Simulation summary

| formula | space group | case | theory | remark | result |
|---|---|---|---|---|---|
| FeMgSe | P-3m1 | - | rev-vdW-DF2 | - | magnetic moment 0.73 μB/atom |
| C₄H₈N₂O₂Se | P1̄ | under an applied pressure of 1.5 GPa | HISS | - | calculated smallest direct gap 3.708 eV; hole mass (harmonic mean over directions) 2.891 m_e |
| AuF₆Mn | R3̄ | - | DFT-LDA | - | magnetic moment 0.25 μB/atom |
| ordered GaSe₀.₅S₀.₅ | Cm | -2% uniaxial strain parallel to [100] | rev-vdW-DF2 | doubtful: it relaxed to a cell whose proportions differ from the given one's by over 8% | volume 23.5 Å³/atom |